Within GGA-PBEsol, the band of the bend of OH bonded to Si (mixed with the Si-O stretch of OH bonded to Si; motion of the slab's own bonds; the 3rd highest in wavenumber of 3 such; one mode per cell) at the reacting site before the step O-H* + Si(nPr)(OMe)3 → O-Si(nPr)(OMe)2* + MeOH on a-SiO$_2$ surface at a coverage of 4.1 OH/nm² (1.5 nm² cell) (remark: not checked against measurements; one small patch, and a learned potential made the glass; less sure, as it couples to atoms that were held; rough, from few k-points) is found to have an in-plane IR intensity per cell (x + y) of 360 km/mol.
Within GGA-PBEsol, the band of the twist of BH2 bonded to two Si (mixed with the wag of H bonded to B and Si; one mode per cell) at the reacting site after the step B2H6(g) → BH3* + BH3(g) (at the two atoms of one dimer (bare Si and bare Si)) on Si(001)-(2×1):H surface (termination intact outside the sites involved) (2.4 nm² cell) (remark: not checked against measurements; the product may have lower forms; rough, from few k-points) is found to have an in-plane IR intensity per cell (x + y) of 0.0 km/mol.